GGA-PBEsol predicts that Mg3HgSTe3 (space group Pmm2) (+1% uniaxial strain along [100]) has a lattice parameter along the a axis of 4.497 Å, a b of 8.961 Å, a unit-cell edge length c of 6.139 Å, a D_calc of 4.621 g/cm^3, an avg. NN distance rNN of 2.630 Å and a shortest center-to-vertex distance in the S coordination polyhedron of 2.445 Å.
GGA-PBEsol predicts that Zr3VO8 (space group Pm-3m) (at 8 GPa) has a near-Fermi-level density of states (DOS, window half-width ≈ 0.4 eV) of 0.210 states/eV per atom, a degree of spin polarisation around EF of 99.88 % and a largest on-site spin moment of 0.901 μ_B.
GGA-PBEsol predicts that Ge1 In2 O7 Si1 (space group Cm, No. 8) (+1% biaxial strain parallel to (010)) has an electron effective mass of 0.29 m_e.
optB88-vdW gives ordered PtS0.5Se1.5 (space group Cm, No. 8) (+1.6% biaxial strain parallel to (100)) a near-Fermi-level density of states (DOS, window half-width ≈ 0.2 eV) of 0.202 states/eV per atom.
GGA-PBE predicts that Ag1 F5 Li4 (space group C2/m, No. 12) has an electron effective mass of 1.02 m_e.
mBJ predicts that Al5 N6 Sc1 (space group C2/m, No. 12) (uniaxial strain ε = +1% along [010]) (remark: doubtful) has an electron effective mass of 0.62 m_e.
PBE+D3(BJ) predicts that ordered TlAlS0.5Se1.5 (space group P3m1, No. 156) (-2.4% uniaxial deformation along [1-100], cell otherwise fixed) (remark: doubtful) has an electron effective mass of 0.11 m_e.
SevenNet-0 (machine-learned potential) gives Mg2HfSnO6 (space group R3) a bulk modulus B0 of 156 GPa.
GGA-PBE predicts that Hg1 Pb2 S2 Se1 (space group P3m1, No. 156) has a calculated Eg of 0.2 eV.
MACE-MPA-0 (machine-learned potential) predicts that B1 Ti1 (space group Pnma, No. 62) (+1.12% [001]/[010] shear strain) has a ΔE vs. the undeformed cell of 0.645 meV per atom and a shear component of the stress tensor of 1.760 GPa.
Experimentally, unstrained AlN (wurtzite, P63mc) has a band gap of 6.2 eV (300 K, direct). GW (G0W0@PBE) gives 2H-AlN (uniaxial strain ε = +1% along [11-20]) a calculated min. direct gap of 5.415 eV.
PET-OMat-S (machine-learned potential) predicts that anatase HfO2 (P = 9 GPa) has an enthalpy referenced to the fluorite-type polymorph of 80.35 meV per atom.